First-principles data

With ωB97M-V//ωB97X-D3(BJ), we obtain for dissociative electron ionisation of an isolated ZrF3Cl molecule into ZrF2Cl⁺, atomic fluorine and 2 outgoing electrons (remark: not checked against measurements) a 0 K thermochemical limit for the reaction of 14.53 eV.